Computed values

According to PET-OMAD-S (machine-learned potential), BeNa₂GeAs₂ (P3m1, #156) has a compression modulus of 39 GPa.
According to DFT (LDA), HfZrCoSi2 (I-4m2) has a compression modulus of 158 GPa.
At the DFT-r2SCAN level, Cr₅Sc (C2/m, #12) (in the unit cell of ScMo₅) (remark: doubtful) shows a compression modulus of 55 GPa.
At the SevenNet-0 (machine-learned potential) level, Lu₂La₂Ge₂O (I4/mmm, #139) shows a compression modulus of 75 GPa.
According to SevenNet-0 (machine-learned potential), Al₂Ga₅As₃Sb₄ (R3m, #160) has a compression modulus of 47 GPa.
At the DFT-PBEsol level, Al₂CdZr (P4/mmm, #123) shows a compression modulus of 105 GPa.
According to DFT-PBEsol, NiNbTa (Fmmm, #69) has a compression modulus of 221 GPa.
According to MACE-MPA-0 (machine-learned potential), BiRuCeO (P4/nmm, #129) has a compression modulus of 100 GPa.